Simulation summary

crystal	symmetry	theory	average volume per atom [Å³ per atom]
GeSnO4	Cmmm	PBEsol	10.8
CdAl	R-3m, No. 166	RPBE	20.6